HoVO4 (I41/amd), (100) surface, 3.6 Å film | DFT (PBEsol) | mean distance to the nearest neighbour: 1.799 Å | distance between the film's outermost nuclei: 2.520 Å | shortest distance between two atoms: 1.691 Å
ZnVO3 (Pnma), (001) surface, 10.1 Å film | DFT (r2SCAN) | mean distance to the nearest neighbour: 1.865 Å | distance between the film's outermost nuclei: 9.314 Å | shortest distance between two atoms: 1.668 Å
orthorhombic BaMnF₄ (Cmc2₁), (010) surface, slab thickness = 22.6 Å | hybrid DFT (HSE06) (remark: not the ground state) | mean distance to the nearest neighbour: 2.178 Å | distance between the film's outermost nuclei: 21.22 Å | shortest distance between two atoms: 2.042 Å
rhombohedral CaI₂ (R3̄m), isolated sheet, 1L | HSE06+D3 | mean distance to the nearest neighbour: 3.148 Å | height between the outermost atoms: 3.527 Å | lattice constant a: 4.517 Å
tetragonal ZrCoGe (P4/nmm), (001) surface, slab thickness = 19.2 Å | DFT (PBEsol) | mean distance to the nearest neighbour: 2.509 Å | distance between the film's outermost nuclei: 16.54 Å | shortest distance between two atoms: 2.395 Å
fcc Ni, (001) surface, slab thickness = 12.1 Å | DFT (PBEsol) | mean distance to the nearest neighbour: 2.424 Å | distance between the film's outermost nuclei: 10.30 Å | shortest distance between two atoms: 2.406 Å
tetragonal MgZn₂WN₄ (I4̄2m), (100) surface, slab thickness = 11.7 Å | hybrid DFT (HSE06) | mean distance to the nearest neighbour: 1.898 Å | distance between the film's outermost nuclei: 11.59 Å | shortest distance between two atoms: 1.798 Å
monoclinic ordered Sr₀.₅Ca₀.₅O₂ (C2/m), (010) surface, slab thickness = 4.7 Å | hybrid DFT (HSE06) | mean distance to the nearest neighbour: 1.771 Å | distance between the film's outermost nuclei: 2.456 Å | shortest distance between two atoms: 1.470 Å
tetragonal Ba₄Bi₂O (I4mm), (100) surface, slab thickness = 5.2 Å | DFT (r2SCAN) | mean distance to the nearest neighbour: 2.923 Å | distance between the film's outermost nuclei: 4.550 Å | shortest distance between two atoms: 2.486 Å
Au₂In₃, (0001)-cut slab, roughly 13 Å in thickness, outermost In sites occupied by Cu | DFT (PBEsol) | mean distance to the nearest neighbour: 2.667 Å | height between the outermost atoms: 9.265 Å | distance from a replaced site to the nearest atom of the rest of the film: 2.577 Å
monoclinic Y₃CoTe (P2₁/m), (010) surface, slab thickness = 9.7 Å | DFT (PBEsol) | mean distance to the nearest neighbour: 2.679 Å | distance between the film's outermost nuclei: 8.024 Å | shortest distance between two atoms: 2.237 Å
InB2P2As (P3m1), (11-20) surface, 3.5 Å film | DFT (r2SCAN) | mean distance to the nearest neighbour: 1.996 Å | distance between the film's outermost nuclei: 2.833 Å | shortest distance between two atoms: 1.841 Å
Hf4TiZn5 (P4/mmm), (110) surface, 9.1 Å film | DFT (r2SCAN) | mean distance to the nearest neighbour: 2.786 Å | distance between the film's outermost nuclei: 6.956 Å | shortest distance between two atoms: 2.669 Å
rhombohedral Mg₄Au₂Sn (R3̄m), (101̄1) surface, slab thickness = 11.9 Å | DFT (r2SCAN) | mean distance to the nearest neighbour: 2.708 Å | distance between the film's outermost nuclei: 10.59 Å | shortest distance between two atoms: 2.596 Å
monoclinic In₂Sb₄Te₉ (Cm), isolated sheet, layer count 2 | HSE06+D3 | mean distance to the nearest neighbour: 2.962 Å | height between the outermost atoms: 17.46 Å | mean spacing of the layers: 10.26 Å
La3Rh4Ga2 (C2/m), (010) surface, 4.2 Å film | DFT (r2SCAN) | mean distance to the nearest neighbour: 2.506 Å | distance between the film's outermost nuclei: 2.765 Å | shortest distance between two atoms: 2.390 Å
orthorhombic Sc₂ZrCoCu₂Al₃ (Amm2), (010) surface, slab thickness = 5.7 Å | DFT (r2SCAN) | mean distance to the nearest neighbour: 2.476 Å | distance between the film's outermost nuclei: 4.270 Å | shortest distance between two atoms: 2.418 Å
trigonal TiTa₂WN₄ (P3m1), (112̄0) surface, slab thickness = 4.3 Å | DFT (r2SCAN) | mean distance to the nearest neighbour: 2.061 Å | distance between the film's outermost nuclei: 2.817 Å | shortest distance between two atoms: 1.981 Å
tetragonal Sc₃Ru₂Pt (P4/mmm), (110) surface, slab thickness = 9.1 Å | DFT (r2SCAN) | mean distance to the nearest neighbour: 2.706 Å | distance between the film's outermost nuclei: 6.881 Å | shortest distance between two atoms: 2.657 Å
HfAuN, (010)-cut slab, film thickness ~10 Å, plane indexed on the ordered lattice, Ag replacing the outermost Au atoms | DFT (PBEsol) | mean distance to the nearest neighbour: 2.286 Å | height between the outermost atoms: 8.192 Å | distance from a replaced site to the nearest atom of the rest of the film: 2.738 Å
Cs3Au2Br (P4/mmm), (110) surface, 5.9 Å film | hybrid DFT (HSE06) | mean distance to the nearest neighbour: 3.662 Å | distance between the film's outermost nuclei: 3.129 Å | shortest distance between two atoms: 3.658 Å
cubic CaAuBi, (110) surface, slab thickness = 14.5 Å | DFT (r2SCAN) | mean distance to the nearest neighbour: 2.927 Å | distance between the film's outermost nuclei: 12.58 Å | shortest distance between two atoms: 2.805 Å
Cs2VOF5 (I4mm), (100) surface, 9.3 Å film | DFT (r2SCAN) | mean distance to the nearest neighbour: 2.081 Å | distance between the film's outermost nuclei: 8.791 Å | shortest distance between two atoms: 1.623 Å
ordered Ba₀.₅Sr₀.₅, (001)-cut slab, roughly 10 Å in thickness, outermost Ba sites occupied by Cs | DFT (PBEsol) | mean distance to the nearest neighbour: 4.297 Å | height between the outermost atoms: 9.488 Å | distance from a replaced site to the nearest atom of the rest of the film: 4.702 Å